First-principles data

- zinc blende Ga₀.₇₅Sc₀.₂₅N doped with 2.08% Y on the cation sites, stress-free, one quasi-random Ga35Sc12YN48 cell: HSE06 on r2SCAN+rVV10 geometries (remark: this method missed its lab check) theoretical band gap (counting any defect levels) 3.55 eV
- a-In-Ga-Zn-O (In:Ga:Zn = 4:1:1) containing an H_i defect, 174-atom sample no. 6: hybrid DFT (HSE06) (remark: a learned potential made the glass; not checked against measurements; the RPA puts such levels lower in energy) transition level below conduction band (+1/-1, between each charge's most stable site, counting only the hydride at -1) -1.34 eV, transition level below conduction band (+1/-1, between each charge's most stable site) -0.62 eV
- gaseous In(vinyl)3, name: trivinylindium: B2GP-PLYP-D3(BJ)//ωB97X-D3(BJ) (remark: not checked against measurements) vertical ionization energy 9.17 eV, adiabatic ionization energy 8.21 eV, vertical electron affinity 0.05 eV, adiabatic electron affinity 0.49 eV, anion vertical detachment energy 1.21 eV
- cubic SrTiO3 (Pm-3m), Mg on Ti's site: hybrid DFT (HSE06) (remark: the host's gap is unsure) transition level above valence band (0/-2) 0.54 eV, transition level below conduction band (0/-2) 2.79 eV
- monoclinic gallium oxide (C2/m), β-gallia-type structure, axes b < c < a, β = 104°, in shear on (001) along [010], other stresses relaxed: RPBE true shear stress (at 7.9% shear strain) 1.63 GPa, true shear stress (at 8.8% shear strain) 1.21 GPa, true shear stress (at 10.5% shear strain) -0.17 GPa
- amorphous GaZnO_x (Ga/Zn = 1/1), Ga atom (neighbours O at 1.84, 1.86 and 1.87 Å; H at 1.57 Å; nearest metal Ga at 2.97 Å; 1.57 Å from the defect) at an O vacancy holding one H (charge -1; as H on metal; the missing O was bonded to 3 Ga; nearest metals Ga at 1.8 Å, Ga at 1.9 Å, Ga at 2.3 Å, Zn at 3.1 Å and Zn at 3.2 Å): LAK on r2SCAN geometries (remark: such values missed their lab check; a learned potential made the glass; metals trap two of the electrons, and in HSE06 such forms are almost never as stable as charge +1) quadrupole coupling C_Q of ⁷¹Ga -10.0 MHz, field-gradient asymmetry η 0.86
- one sodium atom on free-standing graphene with a six-atom hole (one ring) whose 6 rim atoms are replaced by nitrogen: rev-vdW-DF2 on r2SCAN+rVV10 geometries (remark: the same calculation in r2SCAN+rVV10 missed its lab check) binding energy (at its deepest site, against the free atom, positive if bound) 4.39 eV, energy relative to an adatom on the pristine sheet (at its deepest site) -3.69 eV
- acac adsorbed on Ru(10-11), acac: acetylacetonate: rev-vdW-DF2 (remark: this method missed its lab check) formation energy (against CH4(g), H2O(g) and H2(g)) 2.97 eV
- an isolated pair of neutral Ge atoms, lowest electronic state found, classical scattering by the repulsive part of the potential, by centre-of-mass energy: scalar-relativistic CCSD(T) (remark: not checked against measurements) momentum-transfer cross section (at 100 eV) 3.67 Å², momentum-transfer cross section (at 300 eV) 2.34 Å²
- gas-phase reaction SiHCl3 + H2O → SiCl3(OH) + H2: transition-state theory on ωB97M(2)//PBE0-D3(BJ) (remark: not checked against measurements; the barrier from the reactants' complex may be much higher) log10 of the rate per molecule in s⁻¹ under 100 Pa of the co-reactant (200 °C) -13.7, log10 of the rate per molecule in s⁻¹ under 100 Pa of the co-reactant (300 °C) -10.8, log10 of the rate per molecule in s⁻¹ under 100 Pa of the co-reactant (400 °C) -8.8
- amorphous Si₃N₄ with surface densities of 4.3 NH₂ and 4.3 NH per nm², bis(ethylcyclopentadienyl)ruthenium adsorbed on a full inhibitor layer of dichlorodimethylsilane (bound by SiMe2Cl2 + H* → SiC2H6Cl* + HCl; 2.6 per nm²), 1.16 nm² cell: optB88-vdW//r2SCAN+rVV10 (remark: not checked against measurements; one patch of a glass that a learned potential made; the slab has a lower form) molecular adsorption energy (negative if bound) -1.10 eV
- anti-aligned HfS₂-on-ZrS₂ bilayer under in-plane interlayer translation from the AbC AcB to the AbC BaC registry, sites lettered from the bottom, anions in capitals, strained to a common lattice: DFT (LDA) (remark: not checked against measurements; the LDA lacks long-range dispersion) interlayer binding energy (in AbC AcB stacking) 10.90 meV/Å²
- bond scission in SiClCH₃* to give CH₃* and SiCl* on ZrSi₂(021) with Si termination (axis convention c < a < b): harmonic transition-state theory on rev-vdW-DF2 (remark: this method missed its lab check on barriers) log10 of the forward rate constant in s⁻¹ (200 °C) -1.7, log10 of the forward rate constant in s⁻¹ (300 °C) 0.8, log10 of the forward rate constant in s⁻¹ (400 °C) 2.5, log10 of the backward rate constant in s⁻¹ (300 °C, per site at unit coverages) -4.1
- zinc-blende GeSi (F4̄3m), Zn(Ge) defect, ordered model, charge -2, no free-carrier scattering, 1e20 defects/cm³: r2SCAN + T-matrix and Boltzmann transport (remark: this method missed its lab check on dopants that give free carriers; the real, disordered material conducts heat much less well) reduction of the lattice thermal conductivity at 300 K 30 %, added thermal resistivity at 300 K 3.4 m K/kW
- gaseous Ni(dmap)2, dmap: 1-dimethylamino-2-propoxide: ωB97M-V//PBE0-D3(BJ) (remark: a ground state's spin is unsure) energy of the triplet relative to the singlet 15.9 kJ/mol
- Ni2Al3 (P-3m1), antisite disorder, long-range order parameter 0.75, where 1 is ordered and 0 random: DFT-PBEsol density 4.80 g/cm³, volume change from the perfect crystal with as many sites (uncertain by 0.5 points or more) 1.9 %
- atomic Cl adsorbed on bare TiN(100), coverage 0.86 per nm²: r2SCAN+rVV10 deformation energy of the surface 0.45 eV, interaction energy of the deformed adsorbate and surface -4.67 eV, nonlocal dispersion term of the adsorption energy -0.12 eV, zero-point energy change on adsorption 0.03 eV, highest harmonic wavenumber of the adsorbate 324 cm-1
- fluorinated anatase TiO2(101), with 5.2 terminal F and 5.2 bridging F per nm², etch step *TiF2 + *O + HF(g) + HF(g) → *TiF2-F + *O-H + HF(g) (HF splitting its H-F bond over TiF2 and O, with a second HF as the proton's relay), 1.16 nm² cell: r2SCAN+rVV10 zero-point correction to the activation barrier (from the adsorbed state) -0.08 eV, zero-point correction to the transition-state energy (relative to the separated reactants) 0.08 eV, zero-point correction to the co-adsorption energy of both molecules before reaction 0.16 eV, zero-point correction to the reaction energy (from the separated reactants to the separated products) 0.13 eV
- gaseous SeS2, name: selenium disulfide: PBE0-D3(BJ)//ωB97X-D3(BJ) vertical ionization energy 9.47 eV
- SF₆ on clean Cu(111), coverage 1.14 per nm², intact: r2SCAN+rVV10 (remark: at best metastable, as a reacted form is lower in r2SCAN+rVV10) deformation energy of the surface 0.00 eV, deformation energy of the adsorbate 0.00 eV, interaction energy of the deformed adsorbate and surface -0.27 eV, nonlocal dispersion term of the adsorption energy -0.22 eV
- monoclinic hafnium oxide (P2₁/c), Al(Hf)–V(O), charge -1, on the O site with 4 Hf at 2.14 to 2.25 Å, atom: O with 1 Al at 1.85 Å and 2 Hf at 2.03 to 2.13 Å, 1.9 Å from the defect: HSE06 ΔSCF on r2SCAN geometries (remark: such values missed their lab check) core-level O 1s binding-energy shift (relative to the same site in the perfect crystal) -0.36 eV, core-level O 1s binding-energy shift (relative to the mean over O's sites in the perfect crystal) -0.62 eV
- rock salt GaN with Ca on 25% of the cation sites and Ta on 12.5% of the cation sites, stress-free, one quasi-random Ga30Ca12Ta6N48 cell: HSE06 on r2SCAN+rVV10 geometries (remark: this method missed its lab check) theoretical band gap (counting any defect levels) 2.53 eV
- wurtzite gallium nitride (P6₃mc), Fe(Ga)–V(Ga), charge -3, spin 5/2, about C1 symmetry, nucleus: Fe with 4 N at 1.83 to 2.03 Å, part of the defect and with the most spin: hybrid DFT (HSE06) (remark: transition-metal guests' couplings missed their lab check; the orbital term is left out, and may be large) principal ⁵⁷Fe hyperfine value (smallest in size) -11.6 MHz, principal ⁵⁷Fe hyperfine value (middle in size) -13.0 MHz, principal ⁵⁷Fe hyperfine value (largest in size) -13.6 MHz, core-polarization part of the isotropic ⁵⁷Fe hyperfine coupling -26.7 MHz
- amorphous indium gallium zinc oxide with an atomic ratio of In:Ga:Zn = 4:2:3, O atom (bonded to 4 In; 3.08 Å from the defect) at interstitial H (charge +1; as a hydroxyl; nearest metals Zn at 2.3 Å, Zn at 2.6 Å, Zn at 2.7 Å, In at 2.8 Å and In at 2.8 Å): LAK on r2SCAN geometries (remark: such values missed their lab check; a learned potential made the glass) quadrupole coupling C_Q of ¹⁷O -2.01 MHz